DFT results

Calculations on ZnReO3 (zinc rhenium oxide) (R32) with DFT (r2SCAN) yield an energy of formation of -1.5 eV/atom.